Computed values

* Pd3NaH4(100) surface [Pbam, no. 55]: r2SCAN (remark: perhaps lowered by a distortion) E_surf 0.74 J m⁻²
* AlCdAuLi3As3(111) surface [C2221, no. 20], differently terminated: r2SCAN E_surf 0.55 J m⁻²
* Al2MgTe4(122) surface [Amm2, no. 38]: r2SCAN+rVV10 E_surf 0.46 J m⁻²
* GaGd3O6(110) surface [Cmc21, no. 36]: r2SCAN E_surf 1.06 J m⁻²
* Sb3AsO6 [Pc], (001) surface: r2SCAN+rVV10 (remark: may be polar) E_surf 0.30 J m⁻²
* BeZr2Sc2Y2B11(11-21) surface [P-6m2, no. 187]: r2SCAN E_surf 2.64 J m⁻²
* BF6P(211) surface [P212121, no. 19]: r2SCAN+rVV10 E_surf 0.09 J m⁻²
* Hf4Rb4Ge3O16(0001) surface [R3m, no. 160]: r2SCAN E_surf 0.73 J m⁻²